•N≡Al2Ga dangling bond with the N replaced by Se, near the interface of SiO2 on polar-face Al0.25Ga0.75N, d = 1.0 Å into Al0.25Ga0.75N, interface 2: N-polar Al0.25Ga0.75N(000-1)/SiO2 by DFT-r2SCAN (remark: one site in one model; not checked against measurements) => passivation reaction energy (negative if exothermic) exchanging atoms with trigonal Se and N2 molecules (Fermi level at mid-gap of Al0.25Ga0.75N) 0.10 eV